First-principles data

crystal & space group & case & functional & remark & result \\
\hline
clean MgO(100) & - & surface Mg atom (bonded to 5 O, and to N of the adsorbate; 0.1 Å above the adsorbate-free surface's top heavy atom; one of 3 alike) beside intact adsorbed Zr(NEtMe)4, at a coverage of 0.71/nm² & r2SCAN ΔSCF on r2SCAN+rVV10 geometries & its lab check passed, but had no case like this & core-level Mg 2p3/2 binding-energy shift (relative to the substrate's own line) 0.44 eV; initial-state part of the Mg 2p3/2 shift (relative to the substrate's own line) 0.43 eV; final-state (screening) part of the Mg 2p3/2 shift (relative to the substrate's own line) 0.01 eV \\
interstitial N$_2$ molecule in InGaZnO$_4$ (amorphous, 270 K/ps cooling) & - & site next to a void, relaxing at q = 0 to an N$_2$ molecule with one N–In bond of 2.49 Å and no metal bond on the other N, Fermi level at the CBM, referenced to gas-phase N$_2$ & HISS & a learned potential made the glass; not checked against measurements; without dispersion; one site in one model & formation energy (charge 0) 1.06 eV \\
Re(0001) with its terrace covered by 8.6 F per nm² & - & etch step *ReF3 + *F → ReF4(g) (the Re is an adatom, and takes F from the terrace), 1.05 nm² surface cell & r2SCAN+rVV10 & the open-shell product is less sure & zero-point correction to the reaction energy (to the separated products) -0.02 eV \\
reaction HiPr-amd* → iPr-amd* + H* on Al/Co-terminated CoAl(110) & - & HiPr-amd: N,N'-diisopropylacetamidine, iPr-amd: N,N'-diisopropylacetamidinate & rev-vdW-DF2 & not checked against measurements; the program warned about an electronic state & reaction energy (each species adsorbed separately) -0.65 eV \\
OH-covered bixbyite In$_2$O$_3$(111), bridging OH site density 3.4 per nm² & - & reaction O-H* + HfCl4 → O-HfCl3* + HCl (first ligand exchange), 1.78 nm² surface cell & RPBE//r2SCAN+rVV10 & r2SCAN+rVV10 missed its lab check on barriers; other bonds change too; the saddle may be that of another motion & reverse barrier (from the adsorbed products) 0.07 eV; overall barrier (largest rise from any state to a later one, desorption included) 1.14 eV \\
SrZn$_{11}$ intermetallic & I4$_1$/amd, no. 141 & structure optimized with r2SCAN & HSE06 + Boltzmann transport with a constant mean free path & not checked against measurements & transverse orbital magnetoresistance Δρ/ρ (averaged over three axes, with field times mean free path at 100 T nm) 3.3 %; transverse orbital magnetoresistance Δρ/ρ (averaged over three axes, with field times mean free path at 1000 T nm) 61 %; longitudinal orbital magnetoresistance Δρ/ρ (averaged over three axes, with field times mean free path at 100 T nm) 1.6 %; longitudinal orbital magnetoresistance Δρ/ρ (averaged over three axes, with field times mean free path at 1000 T nm) 18 % \\
F atom loss from gaseous Si(SiH$_3$)F$_3$ to form Si(SiH$_3$)F$_2$ & - & - & PBE0-D3(BJ)//ωB97X-D3(BJ) & not checked against measurements & bond dissociation energy at 0 K 6.57 eV \\
suspended 4-cation-layer-thick TiO$_2$ membrane cut parallel to the (101) plane of anatase (I41/amd) & - & 2×1 slab, coverage of 4 H$_2$O per 39 Å² on each face & r2SCAN+rVV10 & not checked against measurements & effective coordination number in cation layer 1 (counted from the surface, mean of both faces) 5.7; effective coordination number in cation layer 2 (counted from the surface, mean of both faces) 6.0 \\
GaAs (gallium monoarsenide) & F-43m, no. 216 & germanium on a gallium site at a coherent twin boundary (CTB) on (111), rotation twin, charge state +1, relative to the same bulk site on the lower-energy side of the polar boundary & HSE06 on r2SCAN geometries (VASP) & not checked against measurements; uncertain by about 0.005 eV from the potential step across the fault & site energy (1.2 Å from the fault's middle towards the anion face, in hexagonal stacking) -0.003 eV; site energy (2.0 Å from the fault's middle towards the cation face, in cubic stacking) -0.006 eV \\
isolated neutral Ni–Hf atom pair & - & lab energies for Ni on stationary Hf, classical scattering off the repulsive wall of the lowest electronic state found & scalar-relativistic r2SCAN & not checked against measurements & nuclear stopping cross section (at 133 eV) 194 eV Å²; nuclear stopping cross section (at 399 eV) 386 eV Å²; nuclear stopping cross section (at 1329 eV) 762 eV Å²; nuclear stopping cross section (at 3986 eV) 1290 eV Å² \\
interstitial oxygen in amorphous indium gallium zinc oxide (In:Ga:Zn = 2:1:3) & - & at a site where it rests at charge 0 as a peroxide ion, with O bonded to Zn at 1.95 Å, Zn at 1.97 Å, Zn at 2.43 Å, and O bonded to Zn at 1.95 Å, In at 2.22 Å, Fermi level at the conduction band minimum, against ½O2 & HSE06 (relaxed in HSE06) & a learned potential made the glass; not checked against measurements, and a related check on crystals missed; one site in one model & formation energy (charge 0) 0.86 eV; formation energy (charge -2) -0.62 eV \\
SiCl$_3$F adsorbate on the Ni/Si-terminated NiSi(111) facet & - & - & r2SCAN+rVV10//rev-vdW-DF2 & the same calculation in rev-vdW-DF2 missed its lab check & adsorption energy (negative if bound) -0.42 eV; formation energy (against HF(g), SiH4(g), HCl(g) and H2(g)) -4.28 eV \\
single V atom on freestanding pristine monolayer InSe & - & - & HSE06+rVV10 on r2SCAN+rVV10 geometries & the same calculation in r2SCAN+rVV10 missed its lab check & binding energy (at its deepest site, against the free atom, positive if bound) 2.60 eV \\
gas-phase reaction WCl2(OH)4 → WCl(OH)4 + Cl & - & - & PBE0-D3(BJ) & - & W-Cl distance to the leaving ligand in the reactant 2.403 Å; total Wiberg-Mayer bond order to the leaving ligand 0.68; relaxed force constant of the bond that breaks 140 N/m; Bader charge on the leaving ligand in the reactant -0.61 e; electronic dissociation energy to unrelaxed fragments 376 kJ/mol \\
Ru (0001), bare & - & reaction [C5H7O2]* + Ru(cymene)(chd) → [C5H7O2]Ru(cymene)* + chd (Ru(cymene)(chd) = (1,3-cyclohexadiene)(p-cymene)ruthenium) at a full inhibitor layer of acetylacetone (enol) (bound by Hacac → C5H7O2* + ½ H2; 2.5 per nm²), supercell area 1.57 nm², p$_{gas}$ = 10 Pa & transition-state theory on r2SCAN+rVV10 & not checked against measurements; from a constrained structure, not a true saddle; the products lie above the transition state; with estimated vibrations & log10 of the prefactor of the reaction from the adsorbed state in s⁻¹ (250 °C) 12.3; log10 of the rate constant of the reaction from the adsorbed state in s⁻¹ (250 °C) -10.7 \\
single W adatom on Mo(110) with Al in a quarter of its top layer & - & - & transition-state theory on RPBE with r2SCAN+rVV10's prefactor & not checked against measurements; the added element's arrangement is assumed & rate per path of hopping in the easiest direction (25 °C) 2.6e-14 s⁻¹; rate per path of hopping in the easiest direction (100 °C) 4.1e-09 s⁻¹; rate per path of hopping in the easiest direction (250 °C) 0.0034 s⁻¹; rate per path of hopping in the easiest direction (400 °C) 6.5 s⁻¹ \\
organosilica glass (SiCOH) with equimolar CH3 and Si (model composition Si$_{22}$C$_{22}$O$_{33}$H$_{66}$) & - & reaction Si-CH3 + NH3 → Si-NH2 + CH4 of one molecule with one Si-CH3 bond, one site picked for a low-lying TS, d(Si–C) = 1.84 Å, attacked Si bound to 3 O + 1 C, leaving C to 3 H + 1 Si, ∠Si–C–X = 110°, 111°, 113° & rev-vdW-DF2 on r2SCAN+rVV10 geometries & not checked against measurements; the glass is a bond-switching model & energy of the molecule beside the bond before it reacts (relative to the free gas and the empty glass) -0.07 eV \\
slab of Ge(111) whose top-layer atoms are each capped with one Cl & - & etch step (*Ge)3GeCl + MeOH(g) → (*Ge)3Ge(OCH3) + HCl(g) (MeOH replacing Cl), 1.25 nm² surface cell & transition-state theory on HSE06-D3(BJ)//r2SCAN+rVV10 with a ωB97M-V cluster correction & r2SCAN+rVV10 missed its lab check on barriers & log10 of the rate of crossing the barrier in s⁻¹ (from the gas at 1 Torr, per free site, 25 °C) -17.7; log10 of the rate of crossing the barrier in s⁻¹ (from the gas at 1 Torr, per free site, 250 °C) -10.0; log10 of the rate of crossing the barrier in s⁻¹ (from the gas at 1 Torr, per free site, 600 °C) -5.8; log10 of the rate constant of crossing the barrier in s⁻¹ (from the adsorbed state, 25 °C) -10.4; log10 of the rate constant of crossing the barrier in s⁻¹ (from the adsorbed state, 250 °C) -1.8 \\
HfO$_2$ (hafnium(IV) oxide) & P4$_2$/nmc, no. 137 & $\mathrm{Y_{Hf}}$, atoms exchanged with reservoirs of the pure elements & rev-vdW-DF2 with HSE06 band edges & not checked against measurements & formation energy with Fermi level in mid gap 0.17 eV; most stable charge with Fermi level in mid gap -1 e \\
N$_2$O on a Si(100)-(2×1) slab whose dimers each hold one OH and one H, with all OH on the same side of the row & - & not dissociated, surface concentration 0.85E14 cm-2 & r2SCAN+rVV10 & at best metastable, as a reacted form is lower in r2SCAN+rVV10 & net Bader charge on the adsorbate -0.01 e; vacuum level shift on adsorption 0.05 eV \\
gaseous WOBr3 & - & name: tribromooxotungsten & ωB97M-V without VV10//ωB97X-D3(BJ) & not checked against measurements & mean static electronic polarizability 16.2 Å³ \\
wurtzite AlN doped with Zr (6.25% of cation sites), charge-compensated by cation vacancies (2.08% of cation sites) & - & (0001) growth plane, +3% biaxial strain, one quasi-random Al$_{44}$Zr$_3$N$_{48}$ simulation cell, free of domain walls & LDA & not checked against measurements & piezoelectric constant e33 3.03 C/m²; piezoelectric constant e31 -0.55 C/m²; piezoelectric constant e15 -0.13 C/m²; piezoelectric constant e31,f of a clamped film -2.22 C/m² \\
dissociative ionization of gas-phase MoOF$_3$ by electron impact to give MoF$_3$⁺ + O + 2e⁻ & - & - & PBE0-D3(BJ)//ωB97X-D3(BJ) & not checked against measurements & thermochemical threshold energy at 0 K 15.32 eV \\
gaseous AlH(NEtMe2) & - & name: (ethyldimethylamine)hydridoaluminium & ωB97M-V//ωB97X-D3(BJ) & - & change in the cation's energy on relaxing from the neutral's geometry -0.36 eV \\
the gas-phase dissociative ionization e⁻ + Hdmamp → (CH3)2NCH2C(CH3)2 + OH⁺ + 2 e⁻ & - & parent molecule: 1-dimethylamino-2-methyl-2-propanol & PBE0-D3(BJ)//ωB97X-D3(BJ) & - & thermochemical threshold energy at 0 K 16.78 eV \\
nickel zinc silicide Ni$_2$Zn$_3$Si & Fd-3m, no. 227 & structure optimized with r2SCAN & PBEsol + Boltzmann transport with a constant mean free path & not checked against measurements & transverse orbital magnetoresistance Δρ/ρ (averaged over three axes, with field times mean free path at 100 T nm) 3.8 %; transverse orbital magnetoresistance Δρ/ρ (averaged over three axes, with field times mean free path at 1000 T nm) 52 %; longitudinal orbital magnetoresistance Δρ/ρ (averaged over three axes, with field times mean free path at 100 T nm) 2.4 %; longitudinal orbital magnetoresistance Δρ/ρ (averaged over three axes, with field times mean free path at 1000 T nm) 35 % \\
the gas-phase reaction Sc(acac)3 → Sc(CH3C(O)CHCO)(acac)2 + CH3 & - & acac: acetylacetonate & PBE0-D3(BJ) & not checked against measurements & reaction enthalpy at 298 K 377.7 kJ/mol; reaction entropy at 298 K and 1 bar 182 J/(mol K) \\
amorphous multicomponent oxide with In, Ga and Zn cations in a mole ratio of 2:3:1 & - & O atom (bonded to 1 In, 1 Ga and 1 Zn at 1.80 to 2.10 Å), defect-free quenched configuration #1 & r2SCAN with semicore states & such values missed their lab check; a learned potential made the glass & quadrupole coupling C_Q of ¹⁷O 5.13 MHz \\
porous OSG (SiCOH) network of composition Si$_{27}$C$_{18}$O$_{45}$H$_{54}$ with three Si atoms for every two methyl groups & - & one HCl molecule, single-cell bottleneck, center-to-nearest-atom distance 3.06 Å in the pristine glass, closest gas–glass approach 2.10 Å between H and H & transition-state theory on r2SCAN+rVV10 & not checked against measurements; the glass is a bond-switching model; a lower path may be missing; the top is approximate, as no saddle converged; uncertain by an order of magnitude or more; a real film may be far more permeable & log10 of the permeability in mol/(m s Pa) (that cell's, dilute gas, 200 °C) -11.3; log10 of the permeability in mol/(m s Pa) (that cell's, dilute gas, 400 °C) -11.8 \\
atomic aluminum adsorbed on rhodium (111) with AlCl preadsorbed at 9.9 per nm² & - & surface cell area 1.01 nm² & rev-vdW-DF2 & the layer rearranges into a higher form than its reference, and a lower one may exist & shortest bond from adsorbate Al to surface Rh 2.43 Å \\
the reaction MoCl* → Mo* + Cl* on Mo/N-terminated β-Mo2N(001) & - & - & harmonic transition-state theory on rev-vdW-DF2 & this method missed its lab check on barriers & log10 of the forward rate constant in s⁻¹ (200 °C) 6.4; log10 of the forward rate constant in s⁻¹ (300 °C) 7.5; log10 of the forward rate constant in s⁻¹ (400 °C) 8.2; log10 of the backward rate constant in s⁻¹ (300 °C, per site at unit coverages) 11.2 \\
gas-phase dissociative ionization e⁻ + GeH(OMe)3 → GeH(OMe)2⁺ + OCH3 + 2 e⁻ & - & - & ωB97M-V//ωB97X-D3(BJ) & not checked against measurements & thermochemical threshold energy at 0 K 10.86 eV \\